First-principles data

reaction Ni(tmeda)Cl2* → Ni(CH3N(CH3)CH2CHN(CH3)CH3)Cl2* + H* on Al/Ni-terminated NiAl(110), tmeda: tetramethylethylenediamine
functional: RPBE//rev-vdW-DF2
remark: may be bound too weakly, as this method favours another spin
activation barrier from the adsorbed reactant: 2.63 eV
energy of the transition state relative to the gas-phase reactant: 2.55 eV

reaction cyclo[CH(SiI3)CHCHCHCH]* → cyclo[CH(SiI2)CHCHCHCH]* + I* on Si-terminated C49-TiSi2(021) (axes a < c < b)
functional: RPBE//rev-vdW-DF2
remark: the reactant is unbound in this method, so this means little
activation barrier from the adsorbed reactant: 0.60 eV

reaction star-C4* → CCC* + C* on Al/Co-terminated CoAl(110), star-C4: three bare carbon atoms around a fourth
functional: r2SCAN+rVV10//rev-vdW-DF2
remark: the same calculation in rev-vdW-DF2 missed its lab check; the energy of spin polarization is rev-vdW-DF2's; the program warned about an electronic state; the slab's lower magnetic state isn't used
activation barrier from the adsorbed reactant: 0.59 eV

the reaction RuH2(PF3)3* → RuH(PF3)3* + H* on Al-terminated RuAl(100)
functional: optB88-vdW//rev-vdW-DF2
remark: the same calculation in rev-vdW-DF2 missed its lab check
activation barrier from the adsorbed reactant: 0.18 eV